DFT results

DFT (r2SCAN) run on Ca2LaSiN (space group P4/mmm) finished: solar absorptance at zero transmittance = 64 %, visible light transmission (VLT) through a 10 nm film = 41 %, spectral width of the indefinite-permittivity range = 0.00 eV, average imaginary part of the interband relative permittivity (800–2500 nm) = 8.8
DFT (r2SCAN) run on Sc3Ag3Ge2Si (space group P-62m) finished: solar absorptance at zero transmittance = 49 %, visible light transmission (VLT) through a 10 nm film = 23 %, spectral width of the indefinite-permittivity range = 0.00 eV, average imaginary part of the interband relative permittivity (800–2500 nm) = 24
DFT (r2SCAN) run on Mg3Ag2Zn2P4 (space group P-3m1) finished: solar absorptance at zero transmittance = 62 %, visible light transmission (VLT) through a 10 nm film = 33 %, spectral width of the indefinite-permittivity range = 0.10 eV, average imaginary part of the interband relative permittivity (800–2500 nm) = 2.1
r²SCAN+rVV10 run on bismuth arsenide BiAs (space group R3m) finished: solar absorptance at zero transmittance = 32 %, visible light transmission (VLT) through a 10 nm film = 6 %, spectral width of the indefinite-permittivity range = 0.00 eV, average imaginary part of the interband relative permittivity (800–2500 nm) = 52
r²SCAN+rVV10 run on francium thallium hydride FrTlH (space group R-3m) finished: solar absorptance at zero transmittance = 61 %, visible light transmission (VLT) through a 10 nm film = 55 %, spectral width of the indefinite-permittivity range = 0.00 eV, average imaginary part of the interband relative permittivity (800–2500 nm) = 15
DFT (r2SCAN) run on lithium platinum silicide Li2PtSi3 (space group P63/mmc) finished: solar absorptance at zero transmittance = 47 %, visible light transmission (VLT) through a 10 nm film = 16 %, spectral width of the indefinite-permittivity range = 0.00 eV, average imaginary part of the interband relative permittivity (800–2500 nm) = 11
DFT (r2SCAN) run on Y2Sc2Si2C (space group I4/mmm) finished: solar absorptance at zero transmittance = 53 %, visible light transmission (VLT) through a 10 nm film = 26 %, spectral width of the indefinite-permittivity range = 0.00 eV, average imaginary part of the interband relative permittivity (800–2500 nm) = 19
r²SCAN+rVV10 run on HgTl2S (space group R3m) finished: solar absorptance at zero transmittance = 59 %, visible light transmission (VLT) through a 10 nm film = 26 %, spectral width of the indefinite-permittivity range = 0.00 eV, average imaginary part of the interband relative permittivity (800–2500 nm) = 1.0
DFT (r2SCAN) run on hafnium molybdenum arsenide HfMoAs4 (space group Cm) finished: solar absorptance at zero transmittance = 50 %, visible light transmission (VLT) through a 10 nm film = 19 %, spectral width of the indefinite-permittivity range = 0.00 eV, average imaginary part of the interband relative permittivity (800–2500 nm) = 17
DFT (r2SCAN) run on TiPdSi (space group Pnma) finished: solar absorptance at zero transmittance = 43 %, visible light transmission (VLT) through a 10 nm film = 22 %, spectral width of the indefinite-permittivity range = 0.00 eV, average imaginary part of the interband relative permittivity (800–2500 nm) = 40
r²SCAN+rVV10 run on La4AsP3 (space group Cmmm) finished: solar absorptance at zero transmittance = 66 %, visible light transmission (VLT) through a 10 nm film = 48 %, spectral width of the indefinite-permittivity range = 0.00 eV, average imaginary part of the interband relative permittivity (800–2500 nm) = 9.3
DFT (r2SCAN) run on Ca2AuZn2As3 (space group P63/mmc) finished: solar absorptance at zero transmittance = 64 %, visible light transmission (VLT) through a 10 nm film = 36 %, spectral width of the indefinite-permittivity range = 0.00 eV, average imaginary part of the interband relative permittivity (800–2500 nm) = 4.2
DFT (r2SCAN) run on rubidium barium bismuth oxide Rb2BaBi2O7 (space group I4/mmm) finished: solar absorptance at zero transmittance = 85 %, visible light transmission (VLT) through a 10 nm film = 83 %, spectral width of the indefinite-permittivity range = 0.00 eV, average imaginary part of the interband relative permittivity (800–2500 nm) = 2.7
r²SCAN+rVV10 run on yttrium telluride YTe2 (space group C2/m) finished: solar absorptance at zero transmittance = 64 %, visible light transmission (VLT) through a 10 nm film = 39 %, spectral width of the indefinite-permittivity range = 0.00 eV, average imaginary part of the interband relative permittivity (800–2500 nm) = 5.4
DFT (r2SCAN) run on famatinite Cu3SbS4 finished: solar absorptance at zero transmittance = 69 %, visible light transmission (VLT) through a 10 nm film = 57 %, spectral width of the indefinite-permittivity range = 0.00 eV, average imaginary part of the interband relative permittivity (800–2500 nm) = 12
DFT (r2SCAN) run on scandium gallium tin nitride Sc4GaSnN (space group Cmcm) finished: solar absorptance at zero transmittance = 50 %, visible light transmission (VLT) through a 10 nm film = 32 %, spectral width of the indefinite-permittivity range = 0.00 eV, average imaginary part of the interband relative permittivity (800–2500 nm) = 26
DFT (r2SCAN) run on LaYbS3 (space group Cmcm) finished: solar absorptance at zero transmittance = 79 %, visible light transmission (VLT) through a 10 nm film = 80 %, spectral width of the indefinite-permittivity range = 0.00 eV, average imaginary part of the interband relative permittivity (800–2500 nm) = 5.0
DFT (r2SCAN) run on lanthanum yttrium aluminum carbide LaY2AlC (space group P4/mmm) finished: solar absorptance at zero transmittance = 51 %, visible light transmission (VLT) through a 10 nm film = 24 %, spectral width of the indefinite-permittivity range = 0.00 eV, average imaginary part of the interband relative permittivity (800–2500 nm) = 19
DFT (r2SCAN) run on NiFeCr4S8 (space group F-43m) finished: solar absorptance at zero transmittance = 67 %, visible light transmission (VLT) through a 10 nm film = 49 %, average imaginary part of the interband relative permittivity (800–2500 nm) = 12
r²SCAN+rVV10 run on zinc carbide ZnC (space group P63/mmc) finished: solar absorptance at zero transmittance = 47 %, visible light transmission (VLT) through a 10 nm film = 62 %, spectral width of the indefinite-permittivity range = 1.42 eV, average imaginary part of the interband relative permittivity (800–2500 nm) = 9.5
r²SCAN+rVV10 run on cesium lead chloride Cs3Pb2Cl9 (space group P-3m1) finished: solar absorptance at zero transmittance = 82 %, visible light transmission (VLT) through a 10 nm film = 84 %, spectral width of the indefinite-permittivity range = 0.00 eV, average imaginary part of the interband relative permittivity (800–2500 nm) = 4.5
r²SCAN+rVV10 run on ordered TiSe0.5S1.5 (space group R-3m) finished: solar absorptance at zero transmittance = 61 %, visible light transmission (VLT) through a 10 nm film = 42 %, spectral width of the indefinite-permittivity range = 0.00 eV, average imaginary part of the interband relative permittivity (800–2500 nm) = 9.6
DFT (r2SCAN) run on strontium gallium hydride SrGa2H2 (space group P-3m1) finished: solar absorptance at zero transmittance = 60 %, visible light transmission (VLT) through a 10 nm film = 35 %, spectral width of the indefinite-permittivity range = 0.00 eV, average imaginary part of the interband relative permittivity (800–2500 nm) = 5.0
r²SCAN+rVV10 run on BaCd2SbAs (space group P3m1) finished: solar absorptance at zero transmittance = 61 %, visible light transmission (VLT) through a 10 nm film = 29 %, spectral width of the indefinite-permittivity range = 0.00 eV, average imaginary part of the interband relative permittivity (800–2500 nm) = 2.3